Simulation summary

* Ag2SnPbBr6 (space group #8), under biaxial strain of +2% in the (001) plane: SevenNet-0 (machine-learned potential) E_strained − E_unstrained 2.154 meV/atom, mean in-plane stress σ_∥ (positive = tensile) 0.216 GPa
* Ga3AlN4 (space group P-43m), +2.4% biaxial strain in the (001) plane, other dimensions held: GFN1-xTB (tight binding) E_strained − E_unstrained 9.487 meV/atom, mean in-plane stress σ_∥ (positive = tensile) 4.686 GPa
* hcp aluminum, uniaxially strained by +1.6% along [0001]: GGA-PBEsol (remark: doubtful) E_strained − E_unstrained 1.762 meV/atom
* CsRbLiRhBr6 (space group #156), under biaxial strain of +1.5% in the (11-20) plane: r²SCAN E_strained − E_unstrained 1.201 meV/atom, mean in-plane stress σ_∥ (positive = tensile) 0.395 GPa